Calculated properties

cubic ThIn3 [Pm-3m]; DFT (r2SCAN); electronic DOS at the Fermi energy 0.57 per eV per atom
rhombohedral SrPtGe2 [R-3m]; DFT (r2SCAN); electronic DOS at the Fermi energy 0.30 per eV per atom
Ba2Pd2Bi [C2/c]; r2SCAN+rVV10; electronic DOS at the Fermi energy 0.58 per eV per atom
monoclinic La2Ni7Al3 [P2/m]; DFT (r2SCAN); electronic DOS at the Fermi energy 0.66 per eV per atom
tetragonal NiRh12Ir3 [P4/mmm]; DFT (r2SCAN); electronic DOS at the Fermi energy 1.11 per eV per atom
orthorhombic ZrTi2Te [Cmcm]; DFT (r2SCAN); electronic DOS at the Fermi energy 0.59 per eV per atom
tetragonal RhPdSb [P4/nmm]; DFT (r2SCAN); electronic DOS at the Fermi energy 0.16 per eV per atom
orthorhombic Ti6CrIr5 [Cmmm]; DFT (r2SCAN); electronic DOS at the Fermi energy 0.60 per eV per atom
rhombohedral Y8Si3Te3Se [R-3m]; r2SCAN+rVV10; electronic DOS at the Fermi energy 0.37 per eV per atom
tetragonal LaCuAlSi2 [I-4m2]; DFT (r2SCAN); electronic DOS at the Fermi energy 0.40 per eV per atom
tetragonal PdPt7Bi2Sb2 [I4/mmm]; DFT (r2SCAN); electronic DOS at the Fermi energy 0.59 per eV per atom
hexagonal CaZnPb [P63/mmc]; DFT (r2SCAN); electronic DOS at the Fermi energy 0.075 per eV per atom